Computed values

| Compound | Space group | System | Method | Remark | Result | observed |
|---|---|---|---|---|---|---|
| cubic ZnPdRhAg | F4̄3m, No. 216 | - | DFT-LDA | - | density of states within about 0.2 eV of the Fermi energy 0.943 states/eV per atom; mean carrier speed at the Fermi energy 2.496 10⁵ m/s; G_Hill 33.24 GPa; polycrystalline Young's modulus (Hill) 94.32 GPa; elastic modulus C11 198.5 GPa; elastic modulus C12 190.5 GPa | - |
| rhombohedral Cd₅BeTe₆ | R3, No. 146 | - | DFT (PBEsol) | - | enthalpy of formation -0.35 eV atom⁻¹ | - |
| rhombohedral NbSc₂NaO₆ | R3, No. 146 | - | HSE06 hybrid DFT | - | average volume per atom 12.1 Å3/atom | - |
| orthorhombic Nb₂TaZrN₄ | Pmm2, No. 25 | - | DFT (PBEsol) | without LO-TO splitting | ω_max(Γ) 664 cm^-1 | - |
| CdHgS2 | R3m | at 3 GPa | r2SCAN meta-GGA | - | lowest optical-branch frequency at the BZ center (negative for an imaginary mode) 15.63 cm^-1 | - |
| tetragonal Ga₃Cd | P4/mmm, No. 123 | - | r2SCAN meta-GGA | - | D_calc 6.974 g cm⁻³; lattice parameter a 4.255 Å; unit-cell parameter c 4.229 Å; average nearest-neighbor distance at the 12-coordinate Cd site 3.003 Å | - |
| trigonal TiHf₂Ba₃O₉ | P3̄m1, No. 164 | - | r2SCAN meta-GGA | - | calculated minimum direct band gap 3.257 eV | - |
| rhombohedral ordered Cd₀.₅Zn₀.₅In₂O₄ | R3m, No. 160 | +1.6% (0001) biaxial strain, out-of-plane dimension fixed | r2SCAN+rVV10 | - | E_strained − E_unstrained 7.609 meV per atom; half-trace of the in-plane stress tensor (compression negative) 5.596 GPa | - |
| tetragonal InNiMg | I4mm, No. 107 | - | HSE06 hybrid DFT | - | calculated electronic band gap 0.00 eV | - |
| rhombohedral AgCu₃YMg | R3m, No. 160 | - | HSE06 hybrid DFT | without LO-TO splitting | ω_max(Γ) 239 cm^-1 | - |
| cubic Zn₄WHf | F4̄3m, No. 216 | - | PBEsol+SOC | - | density of states within about 0.2 eV of the Fermi energy 0.508 states/eV per atom | - |
| monoclinic Bi₂Ba₂O₂Te₃ | C2/m, No. 12 | - | MS0 | doubtful: it includes the strain energy of another functional's geometry | enthalpy of formation -1.47 eV atom⁻¹ | - |
| trigonal B₂Al₄P₅As | P3m1, No. 156 | (0001) biaxial strain, ε = -0.75% | HSE06 hybrid DFT | - | calculated minimum direct band gap 1.509 eV; E_strained − E_unstrained 1.288 meV per atom; half-trace of the in-plane stress tensor (compression negative) -1.555 GPa | - |
| monoclinic InPdPt | C2/m, No. 12 | strained +5.4% in shear between [010] and [001] | r2SCAN meta-GGA | - | avg. NN distance r_NN 2.732 Å; shortest bond length from Pd to its first coordination sphere 2.712 Å; distance from Pd to its farthest first-shell neighbor 3.116 Å | - |
| tetragonal PdPtHf₂ | P4/mmm, No. 123 | - | HISS | - | calculated electronic band gap 0.00 eV | - |
| monoclinic CaTlNaS₂ | C2/m, No. 12 | - | r2SCAN+SOC | - | average volume per atom 25.7 Å3/atom | - |
| orthorhombic yttrium monoaluminate | - | - | r2SCAN meta-GGA | - | static dielectric constant 16.7 | static permittivity = 16 (298 K) |
| tetragonal ordered BaGa₀.₅Al₃.₅ | P4̄m2, No. 115 | - | HSE06 hybrid DFT | - | lowest optical-branch frequency at the BZ center (negative for an imaginary mode) 35.34 cm^-1 | - |
| monoclinic Au₃CuF₈ | C2/m, No. 12 | - | HSE06+D3(BJ) | - | direction-averaged hole mass m_h (harmonic mean) 1.543 m_0; highest Gamma-point phonon wavenumber of the calculated cell 530.9 cm^-1; largest local spin magnetic moment μ_spin 0.797 μB; ΔE_mix vs. Cmce AuF₂ and Cmce CuF₂ -59.50 meV per atom | - |
| orthorhombic GaSrSi | Pmmm, No. 47 | - | MACE-MPA-0 (machine-learned potential) | - | enthalpy of formation -0.47 eV atom⁻¹ | - |
| Rb3KH4 | Cmmm | - | AM05 | - | enthalpy of formation -0.14 eV atom⁻¹ | - |
| rhombohedral Li₂RbSbBr₆ | R3̄, No. 148 | - | DFT-LDA | - | calculated minimum direct band gap 2.916 eV | - |
| trigonal HgCdBeTe₃ | P3m1, No. 156 | - | WC | - | electron effective mass m* 0.05 m_0 | - |
| ZrIrP | P-62m | - | DFT (PBEsol) | - | enthalpy of formation -1.19 eV atom⁻¹ | - |
| trigonal RhCdTlCl₆ | P312, No. 149 | +1% (101̄0) biaxial strain, out-of-plane dimension fixed | HISS+SOC | - | calculated electronic band gap 3.93 eV | - |
| trigonal strontium zincate | P3₁21, No. 152 | - | r2SCAN meta-GGA | - | direction-averaged hole mass m_h (harmonic mean) 2.454 m_0 | - |
| hexagonal molybdenum dinitride | P6₃/mmc, No. 194 | external pressure of 7.5 GPa | WC | - | average volume per atom 9.1 Å3/atom | - |
| tetragonal BaLiP | P4/nmm, No. 129 | - | r2SCAN meta-GGA | - | average volume per atom 24.6 Å3/atom | - |
| RhCuAl4 | P4/mcc | - | HSE06 hybrid DFT | - | enthalpy of formation -0.47 eV atom⁻¹ | - |
| MgCd2AsClI2 | Pm | - | r2SCAN meta-GGA | - | static dielectric constant 8.0 | - |
| Cd2Zn4SeS5 | P1 | +2% uniaxial strain along [001] | PBEsol+D3 | - | average volume per atom 20.9 Å3/atom | - |
| tetragonal Co₈Mo | I4/mmm, No. 139 | - | PET-OMat-S (machine-learned potential) | - | incompressibility 177 GPa | - |